Formula; Case; Theory; Remark; Result
bare Ru(0001); "C atom (in C8H20N2Si; bonded to N and 3 C; C-N 1.48 Å, C-C 1.53 Å) of reacted SiH2(NHtBu)2 (split into C8H21N2Si (on Ru) and H (on Ru)), coverage 0.63 per nm²"; r²SCAN ΔSCF on r²SCAN+rVV10 geometries; "not checked against measurements; other products may be lower; a charge-transfer final state, so the main line may lie higher"; "core-level C 1s binding-energy shift (relative to C bonded to N and 3 C in gaseous SiH2(NHtBu)2, after adding the adsorbate-free surface's work function) -0.33 eV; final-state (screening) part of the C 1s shift (relative to C bonded to N and 3 C in gaseous SiH2(NHtBu)2, after adding the adsorbate-free surface's work function) -1.53 eV"
m-HfO2; point defect Se_O, on the O site with 3 Hf neighbours at a mean 2.08 Å, net spin 0 μB at charge +6 and 1 μB at charge +5, in a metastable form at charge +5; HSE06; "it has rearranged away from the named sites; one charge is never the lowest (negative U); an unsure charge correction"; "(6+/5+) transition level above the valence band 1.83 eV; (6+/5+) transition level below the conduction band 3.89 eV"
the reaction Rh(hfac)(CO)2* + O* → Rh(hfac)(CO)* + CO2* on Rh(111); hfac: hexafluoroacetylacetonate; optB88-vdW//rev-vdW-DF2; this method puts whole depositions too far uphill; surface reaction energy ΔE, each adsorbate in its own cell 0.94 eV
gas-phase reaction HF + Si(OCH3)(OSiH3)3 → CH3OH + SiF(OSiH3)3; "second reactant: a molecular model of a methoxy group; surface modeled: silica"; PBE0-D3(BJ)//ωB97X-D3(BJ); not checked against measurements; enthalpy change from reactants to products at 298 K -33.2 kJ/mol